Calculated properties

When the gas-phase dissociation CrO2Br2 → CrO2Br + Br is calculated with PBE0-D3(BJ)//ωB97X-D3(BJ) (remark: not checked against measurements; the double hybrid and the other functionals disagree), the BDE at 0 K is 2.37 eV.